Calculated properties

crystal & space group & functional & IPA birefringence Δn(0) in the static limit & independent-particle refractive index in the long-wavelength limit \\
\hline
SrAl2Te4 & I422 & r2SCAN with independent particles and HSE06's gap, at long wavelengths & 0.191 & 2.56 \\